Computed values

AM05 run on wurtzite MgSe, point defect Ge_Se, 1 of 24 replaced finished: net magnetic moment of the simulation cell (spin only) = 1.997 Bohr magnetons, largest local magnetic moment (spin contribution) = 0.564 Bohr magnetons
HSE06 hybrid DFT run on NaAgMnTe2 (P3m1) finished: net magnetic moment of the simulation cell (spin only) = 30 Bohr magnetons, largest local magnetic moment (spin contribution) = 4.647 Bohr magnetons
r2SCAN meta-GGA run on Sr₃NiIrO₆ (R3̄c, #167), point defect In_Ni, 1 of 4 replaced (remark: doubtful) finished: net magnetic moment of the simulation cell (spin only) = 8.931 Bohr magnetons
r2SCAN+rVV10 run on trirutile-type MgBi₂O₆, point defect P_O (site 2 of 2), 1 of 24 replaced (remark: doubtful) finished: net magnetic moment of the simulation cell (spin only) = 1 Bohr magnetons, largest local magnetic moment (spin contribution) = 0.112 Bohr magnetons